DFT results

formula & symmetry & case & theory & remark & result \\
\hline
cubic Dy6Ni16Be7 & Fm-3m & - & r²SCAN & - & atomic volume 13.0 Å³ per atom \\
monoclinic K2NbF7 (001) & P21/c & - & r²SCAN & - & surface energy 0.23 J/m2 \\
orthorhombic BaSr2O3 & Immm & - & r²SCAN & without LO-TO splitting & maximum zone-center phonon frequency (no LO-TO splitting) 352 cm-1 \\
monoclinic AuP5O13 & Cc & - & r2SCAN+rVV10 & - & ΔEf -1.98 eV per atom \\
tetragonal Li6Cu4Zn4BeSi5S20 & I-4 & - & r²SCAN & - & magnetic moment 0.00 Bohr magnetons per atom \\
triclinic KCa2La2BiFe2TiO12 & P-1 & - & r²SCAN & - & atomic volume 13.6 Å³ per atom \\
cubic Cd4Be3Si3O12Te & P-43n & - & HSE06 & - & computed VBM–CBM gap 4.25 eV \\
Sc3C2 & C2/m & (10-2) surface & r²SCAN & - & WF 3.53 eV \\
orthorhombic MgInAlS4 & Pnma & - & r2SCAN+rVV10 & - & density ρ 3.34 g cm⁻³; formation energy ΔEcp relative to the most competing phases -6 meV/atom; energy of cohesion 4.16 eV per atom \\
Na3Zn2AuO3 & P-62m & - & r2SCAN+rVV10 & - & atomic volume 18.2 Å³ per atom \\
rhombohedral CsRb2Ag3Sb2 & R-3m & - & r2SCAN+rVV10 & - & density ρ 5.37 g cm⁻³; formation energy ΔEcp relative to the most competing phases -15 meV/atom; energy of cohesion 2.60 eV per atom \\
orthorhombic Ba3Nd2Ag2O5Te2 & Cmc21 & - & r2SCAN, of the electrons alone, at long wavelengths & - & birefringence 0.093; n 2.365 \\
monoclinic W2Re & C2/m & - & r²SCAN & - & magnetic moment 0.00 Bohr magnetons per atom \\
SrPtSn & P-62m & (11-20) surface & PBEsol & - & surface energy 0.86 J/m2 \\
monoclinic VSbO5 & P21/m & - & r2SCAN+rVV10 & - & bulk modulus B0 68 GPa \\
hexagonal Ti2WSi6 & P6222 & - & r²SCAN & - & density ρ 6.05 g cm⁻³; formation energy ΔEcp relative to the most competing phases -3 meV/atom; energy of cohesion 5.51 eV per atom; DOS(EF) 0.24 per eV per atom \\